DFT (r2SCAN) predicts that an In atom (bonded to 6 O; to 5 O without the defect; 2.80 Å from the defect) at interstitial H (charge -1; as a hydroxyl; nearest metals Ga at 2.3 Å, In at 2.8 Å, In at 2.8 Å, In at 2.9 Å and Ga at 2.9 Å) in a-InGaZnO (In:Ga:Zn = 2:3:1) (remark: not checked against measurements; a learned potential made the glass; metals trap two of the electrons, and in HSE06 such forms are almost never as stable as charge +1; includes a lasting rearrangement of the glass; without the cell's charged background, about 0.2 eV higher per unit of positive charge; with the core hole its sign may differ) has an In 1s binding energy shift in the initial-state approximation, relative to the In mean in the pristine film of 0.22 eV and an initial-state ΔBE(In 1s) vs. the same atom without the defect of 0.12 eV.
DFT (r2SCAN) predicts that an O vacancy with added H and F near the interface of nitrided SiO2 on the polar faces of 4H-SiC (0.9 Å into nitrided a-SiO2 from interface 1 (Si-face 4H-SiC(0001)/SiO2)) (remark: one site in one model; not checked against measurements) has a passivation reaction energy (negative if exothermic) exchanging atoms with H2 molecules and F2 molecules (Fermi level at mid-gap of 4H-SiC) of -5.44 eV and a passivation reaction energy (negative if exothermic) from HF (Fermi level at mid-gap of 4H-SiC) of -2.62 eV.